Simulation summary

r2SCAN shifted to the HSE06 gap predicts that YGaIrO6 in P-31c has a RI (long-wavelength limit) of 2.55, an optical dielectric constant of 6.53, a n(589 nm) of 3.59, a Δn(λ → ∞) of 0.266, a refractive-index anisotropy at 589 nm of 1.183 and an energy at which direct absorption first reaches 1 per micrometre of 1.99 eV.
r2SCAN+U predicts that LiPbNpBr6 in P-31c has a cell volume per atom of 33.0 Å³ per atom.
r2SCAN predicts that the Ni-Pt compound Ni₅Pt in No. 123 has a partial DOS of Ni 3d states at EF per eV and Ni atom of 1.33 and a partial DOS of Pt 5d states at EF per eV and Pt atom of 0.63.
r2SCAN+U+rVV10 gives K₄Mn₃Cl₁₀ (potassium manganese chloride) in No. 139 a cell volume per atom of 26.0 Å³ per atom.
HSE06 predicts that HgFePuO₆ (mercury iron plutonium oxide) in No. 163 has a calculated energy band gap of 2.02 eV.
r2SCAN predicts that W₃CrP₈ (tungsten chromium phosphide) in No. 8 has an electronic density of states at the Fermi level N(EF) of 0.18 per eV per atom.
r2SCAN predicts that MnTiNbSe₄ (manganese titanium niobium selenide) in No. 1 has a net magnetic moment μ of 0.00 μB/atom.
r2SCAN gives Sc₃RhS₆ (scandium rhodium sulfide) in No. 148 a ratio of bulk to shear moduli (K/G) of 1.59, a longitudinal elastic wave velocity (vl) of 6.23 km/s, a shear sound velocity of 3.64 km/s, an average elastic wave velocity vm of 4.04 km/s, a θD of 445 K and a glass limit of κ_lat of 1.0 W/(m K).
r2SCAN gives the Ba-In-Al compound Ba₃In₈Al₃ in No. 12 a distance between the nearest indium and aluminum atoms of 2.81 Å, a NN In–In separation of 3.00 Å and a distance between the nearest barium and indium atoms of 3.48 Å.
r2SCAN+rVV10 predicts that RaThAs₂ (radium thorium arsenide) in No. 166 has a calculated energy band gap of 0.60 eV.
r2SCAN+U predicts that Al2PuCmO6 in Cm has a magnitude of ms(Pu) with SOC of 4.31 Bohr magnetons, a magnitude of the Cm spin magnetic moment with spin-orbit coupling of 6.27 Bohr magnetons and a net spin magnetic moment including spin–orbit interaction of 1.98 μB per formula unit.
r2SCAN predicts that CuMn₅S₈ (copper manganese sulfide) in No. 216 has an ωp of 2.08 eV, a √⟨v_F²⟩ of 2.63 ×10⁵ m/s, a product of electrical resistivity ρ and carrier mean free path λ of 34.1 ×10⁻¹⁶ Ω m² and a transport spin polarization of 100 %.
r2SCAN gives the Y-Zn-Ga compound Y₃ZnGa₁₂ in No. 123 an EFG tensor eigenvalue Vzz for Zn of 0.64 ×10²¹ V/m², an EFG asymmetry (Zn) of 0.00, a modulus of the zinc nuclear quadrupole coupling e²Qq/h of 1.89 MHz and a maximum zinc nuclear quadrupole resonance (NQR) frequency of 0.568 MHz.
r2SCAN gives Tl₂AgNp₃O₁₂ (thallium silver neptunium oxide) in No. 166 a net magnetic moment μ of 0.00 μB/atom.
r2SCAN gives SrCaS₆ (strontium calcium sulfide) in No. 5 a band gap Eg neglecting spin-orbit coupling (r2SCAN) of 1.29 eV.
r2SCAN gives Pt₅AlGe (platinum aluminum germanide) in No. 123 an unscreened Drude plasma frequency ħω_p of 4.35 eV, a minimum unscreened ħω_p over polarizations of 4.25 eV, a quasi-static Q_LSPR (−ε1/ε2) at 633 nm of 0.13, an absorptance averaged over the solar spectrum in the opaque limit of 39 %, a VLT (10 nm film) of 14 % and a mean imaginary part of the interband dielectric function from 800 to 2500 nm of 27.